Crystal & System & Theory & Remark & Result \\
\hline
bare Cu(111) & surface Cu atom (bonded to 9 Cu, and to C and Co of the adsorbate; 0.1 Å above the adsorbate-free surface's top heavy atom; one of 5 alike) beside intact adsorbed dicobalt hexacarbonyl tert-butylacetylene, coverage 0.67 per nm² & PBEsol ΔSCF on r2SCAN+rVV10 geometries & its lab check passed, but had no case like this; partly dissociated, with a bond stretched by over 18% & core-level Cu 2p3/2 binding energy (from the Fermi level, calibrated to one measured line) 932.94 eV; core-level Cu 2p3/2 binding-energy shift (relative to the substrate's own line) 0.13 eV \\
clean (111) surface of Cu$_2$O & surface Cu atom (bonded to O, and to F of the adsorbate; 1.1 Å below the adsorbate-free surface's top heavy atom; one of 4 alike) beside reacted NF3 (split into NO (with O from the slab, with no bond to the surface) and 3 × F (on Cu)), coverage 0.81 per nm² & HSE06 ΔSCF on r2SCAN+rVV10 geometries & its lab check passed, but had no case like this; another termination may be more stable; the surface is metastable, as it has a lower form; includes a rearrangement of the slab; its calibration, in a metal, may not carry over; other products may be lower; less sure, as electrons probably drifted into a level that the hole pulls down; less sure for a transition metal in a compound & core-level Cu 2p3/2 binding energy (from the vacuum level of the adsorbate-free surface, calibrated to one measured line) 936.87 eV \\